compound; symmetry; method; average electron effective mass [m_0]
cesium hexachloromolybdate(IV) (Cs₂MoCl₆); Fm-3m, #225; r2SCAN+U+rVV10; 6.70